SG4 run on HgCdSTe in R3m, -1% biaxial strain in the (0001) plane finished: strain energy = 1.559 meV per atom, mean biaxial stress (tension positive) = -0.777 GPa
DFT-HSE06 run on rhombohedral bismuth iron oxide, +1% biaxial strain parallel to (11-20) finished: unit-cell edge length c = 14.12 angstrom, mass density = 8.162 g/cm3, average nearest-neighbour interatomic distance = 1.999 angstrom, d_min(Bi–first shell) = 2.218 angstrom, longest Bi bond length in the first coordination shell = 2.597 angstrom, strain perpendicular to the (11-20) plane = -0.599 % [experiment: unstrained BiFeO3 (rhombohedral R3c perovskite): a = 5.58, c = 13.9 Å (298 K, hexagonal axes); unstrained BiFeO3 (perovskite, R3c): density 8.331 g/cm³ (from unit-cell volume)]